Simulation summary

r²SCAN with spin–orbit coupling + Boltzmann transport with a constant relaxation time predicts that hexagonal Zr₅Al₃C (P6₃/mcm) (r2SCAN structure) (remark: the same calculation in r2SCAN missed its lab check on Hall coefficients for a constant mean free path; so anisotropic that a polycrystal's value can lie far from the mean) has a weak-field ordinary Hall coefficient at 295 K with the magnetic field along the a axis of -4.24 ×10⁻¹⁰ m³/C, a low-field ordinary Hall coefficient RH at 295 K for B ∥ c of 11.7 ×10⁻¹⁰ m³/C and a 295 K ordinary Hall coeff. (low field, avg. over directions, − for electrons, + for holes) of 1.06 ×10⁻¹⁰ m³/C.
HISS gives a C–vacancy defect pair (C_Si–V_Si) in zinc-blende SiGe (F4̄3m) (an ordered alloy, net spin 1 μB at charge -1 and 0 μB at charge -2) (remark: the spin is unsure; the same atoms are lower as another defect; a lower electronic state was found; a real capture probably passes through an excited state; from an extrapolated curve; such barriers missed their lab check, and real ones can be far lower) an electron capture barrier Eb (classical, CCD, initial charge state q = -1) of 0.00 eV.
r²SCAN-D4//ωB97X-D3(BJ) gives the gas-phase ion-pair formation e⁻ + SnEtCl3 → SnCl3⁻ + C2H5⁺ + e⁻ (remark: not checked against measurements) a thermochemical onset at 0 K of 6.77 eV.
r²SCAN with semicore states gives a Zn atom (bonded to 5 O at 1.92 to 2.44 Å) in amorphous InGaZnO₄ (defect-free, quenched sample 7) (remark: such values missed their lab check; a learned potential made the glass) a ⁶⁷Zn quadrupolar coupling constant C_Q of -28.3 MHz.
r²SCAN predicts that diffusion of interstitial Pt in monoclinic HfZrO₄ (Pc) (an ordered alloy, path: the lowest for long-range travel along one line, charge +2) (remark: not checked against measurements) has a migration energy of 2.21 eV.
PBEsol on HSE06 geometries predicts that a Mg–H defect pair (Mg_Al–Hᵢ) in α-Al₂O₃ (R3̄c) (charge +1, spin 1/2, about C1 symmetry, nucleus: Al with 6 O at 1.84 to 2.05 Å, 1.99 Å from the atom with the most spin) (remark: this charge is never the stable one; the sign means little, as η is near 1) has a ²⁷Al nuclear quadrupole coupling constant (NQCC) of -4.83 MHz.
RPBE predicts that a H–H defect pair (Hᵢ–Hᵢ) in diamond-cubic Ge (at the measured lattice, charge 0, Cs symmetry) (remark: the cell may be too small) has a H-H bond distance at the defect in a 64-site cell with one k-point of 0.762 angstrom.
ωB97X-D3(BJ) predicts that gaseous InMe2(SiCl3)⁻ (doublet, anion of: dimethyl(trichlorosilyl)indium) has a zero-point energy EZP of 2.050 eV.